Computed values

Be/InAs(110) interface by DFT-r2SCAN -> interface energy per unit area 1.71 J m-2
CoSi2/GaAs(110) interface by DFT-r2SCAN -> interface energy per unit area 1.46 J m-2
Y3Ge5 on InP(001) by DFT-r2SCAN -> interface energy per unit area -0.278 J m-2
RhSi/GaAs(110) interface by DFT-r2SCAN -> interface energy per unit area 1.30 J m-2